DFT results

Compound  Case  Method  Result
gas-phase reaction CuI + HCOOH → Cu(HCOO) + HI  -  ωB97X-D3(BJ)  Cu–I interatomic distance for the bond that reacts in the first reactant 2.37 Å; Cu-I Mayer BO (reacting bond, reactant 1) 1.04; Cu partial charge in the first reactant (Hirshfeld scheme) 0.36 e; r(H-O) for the reacting bond of reactant 2 0.97 Å; Mayer bond order of the reacting H-O bond in the second reactant 0.95
ligand-exchange pathway from CuCl + SiH2I2 to CuI + SiH2ClI in the gas phase  -  ωB97X-D3(BJ)  length of the newly formed Cu–I bond in the first product 2.37 Å; MBO of the newly formed Cu–I bond in product 1 1.04; Hirshfeld charge of Cu in the first product 0.36 e; length of the newly formed Si–Cl bond in the second product 2.04 Å; Mayer bond order (MBO) of the newly formed Si–Cl bond in the second product 1.18; q_Hirshfeld(Si) in product 2 0.30 e
the reactant complex of the gas-phase silylation CuI + SiH4 → Cu(SiH3) + HI  singlet  ωB97X-D3(BJ)  Cu-I bond length (bond that breaks during the reaction) 2.38 Å; bond order (Mayer) of the Cu–I bond broken on going from reactants to products 1.07; H-Si bond length (bond that breaks during the reaction) 1.56 Å; bond order (Mayer) of the H–Si bond broken on going from reactants to products 0.59; r(Cu–Si) for the bond made in the reaction 2.48 Å; Mayer bond order of the Cu–Si bond formed in the reaction 0.41
gaseous CuI  -  PBE0-D3(BJ)  distance from the central Cu to the ligand I atom 2.343 Å; intrinsic atomic orbital (IAO) charge of the central Cu atom 0.48 e; net Bader charge on the Cu center 0.39 e
gas-phase ligand-exchange intermediate (reactants CuI + Al(CH3)3, products Cu(CH3) + Al(CH3)2I)  S = 0, new bonds formed and old bonds not yet broken  ωB97X-D3(BJ)  Cu-I bond length (bond that breaks during the reaction) 2.44 Å; bond order (Mayer) of the Cu–I bond broken on going from reactants to products 0.78; Al-C bond length (bond that breaks during the reaction) 2.24 Å; bond order (Mayer) of the Al–C bond broken on going from reactants to products 0.49; r(Cu–C) for the bond made in the reaction 2.01 Å; Mayer bond order of the Cu–C bond formed in the reaction 0.67
gas-phase ligand exchange CuI + SiH3N(CH3)2 → Cu(N(CH3)2) + SiH3I  -  ωB97X-D3(BJ)  Cu–I interatomic distance for the bond that reacts in the first reactant 2.37 Å; Cu-I Mayer BO (reacting bond, reactant 1) 1.04; Cu partial charge in the first reactant (Hirshfeld scheme) 0.36 e; r(Si-N) for the reacting bond of reactant 2 1.72 Å; Mayer bond order of the reacting Si-N bond in the second reactant 1.11; charge on the silicon centre in the second reactant by Hirshfeld partitioning 0.34 e